First-principles data

| Formula | Space group | System | Method | Remark | Result |
|---|---|---|---|---|---|
| CaNiN | P42/mmc | - | SOGGA | without LO-TO splitting | maximum zone-center phonon frequency (no LO-TO splitting) 875 1/cm |
| ordered SrSi1.5Ge0.5O5 | P-1 | - | MACE-MPA-0 (machine-learned potential) | - | Voigt–Reuss–Hill shear modulus 55.18 GPa; Hill-averaged Young's modulus 146.5 GPa; ν (Hill average) 0.327; vL (polycrystal) 6.931 km/s; transverse wave speed cT in a polycrystalline solid 3.511 km/s; θD from the mean sound velocity 520.5 K |
| Zr3AlC | Pm-3m | - | DFT (PBEsol) | - | ν (Hill average) 0.254; vL (polycrystal) 6.702 km/s; transverse wave speed cT in a polycrystalline solid 3.849 km/s; θD from the mean sound velocity 485.3 K |
| Al2SiS | I-42d | -1% uniaxial strain along [100] | hybrid DFT (HSE06) | - | calculated Eg^dir 2.182 eV |
| BaCdPt2Al | I-4m2 | on the lattice of BaCdPt2In | hybrid DFT (HSE06) | - | calculated E_gap 0.00 eV |
| La2AuCu | P4/mmm | - | DFT (r2SCAN) | - | formation energy from the elements -0.48 eV per atom |
| In3AlP2As2 | Cm | - | evGW0@r²SCAN | - | calculated E_gap 1.41 eV |
| hexagonal-diamond Ge | P6_3/mmc | uniaxial strain ∥ [1-100]: -1% | DFT (PBEsol) | - | lowest optical-branch frequency at the BZ center (negative for an imaginary mode) 49.88 1/cm |
| LiFeI4 | I-4 | - | DFT (PBEsol) | - | total magnetic moment per atom 0.00 μB/atom |
| Rh5Ni | P4/mmm | +1% uniaxial strain along [001] | DFT (PBEsol) | - | electronic density of states near the Fermi level (within about 0.2 eV) 1.472 states/eV per atom; energy relative to the unstrained structure 1.198 meV/atom; uniaxial stress (+ tensile, − compressive) 2.665 GPa |
| In3Ga2P2Sb3 | C2 | +1.6% biaxial strain in the (010) plane | hybrid DFT (HSE06) | - | calculated Eg^dir 0.702 eV |
| ordered Mg0.5Zn0.5Se | Pna2_1 | - | DFT (r2SCAN) | - | ρ 4.193 g/cm³; ⟨dNN⟩ 2.485 angstrom; length of lattice vector a 7.110 angstrom; lattice parameter b 8.232 angstrom; c-axis lattice parameter 6.702 angstrom; average distance between Se and its 4 nearest neighbours 2.517 angstrom |